Computed values

formula; space group; case; functional; remark; result
RuCoAl₂; P4/mmm, no. 123; -1% strain applied along the [110] axis; PET-OMat-S (machine-learned potential); -; atomic volume 12.6 Å^3/atom
Hf₂ZrSe₆; P3̄1m, no. 162; under 6 GPa pressure; r²SCAN+rVV10; doubtful: so small a gap may close between the k-points; theoretical electronic band gap 0.06 eV
FeB-type TiSi; -; -; PET-OMat-S (machine-learned potential); without LO-TO splitting; highest Γ-point phonon frequency 440 1/cm
Si₅C₃Ge₂; Imm2, no. 44; under 6 GPa pressure; PBE; -; theoretical electronic band gap 0.00 eV
Tl₂Pb₂CuO₆; I4/mmm, no. 139; -; PBEsol; doubtful: it includes the strain energy of another functional's geometry; ΔE_f -0.80 eV/atom
2H-WTe₂; -; biaxially strained by -4.5% in the (0001) plane; PBE+rVV10L; -; atomic volume 23.8 Å^3/atom
SbGaNP; Pm, no. 6; -0.75% strain applied along the [001] axis; PBEsol; -; "cell parameter a 6.000 Å; length of lattice vector b 3.553 Å; c lattice constant 6.948 Å; mass per unit volume 5.315 g/cm3; average nearest-neighbor distance ⟨d_NN⟩ 2.123 Å; shortest N–X distance (X in the first shell) 1.870 Å"
Sn₂GeS₅Se; -; freestanding sheet; PBE; -; harmonic average of the effective mass of holes over crystal directions 0.439 m₀